| Compound | Theory | Remark | Reaction energy (each species adsorbed separately) [eV] |
|---|---|---|---|
| step with initial state cyclo[C(C(CH$_{2}$)$_{2}$)CH(O)CHC(CH)CHCH]* and final state cyclo[C(C(CH$_{2}$)$_{2}$)CH(O)CHC(C)CHCH]* + H* on Ru (0001) | rev-vdW-DF2 | not checked against measurements | -0.26 |
| Zn(C$_{2}$H$_{5}$)_ads + MoF$_{6}$_ads → Zn(C$_{2}$H$_{5}$)F_ads + MoF$_{5}$_ads over Mo(110) | rev-vdW-DF2 | this method puts whole depositions too far uphill; an adsorbed state has a lower form, perhaps behind a barrier | -1.46 |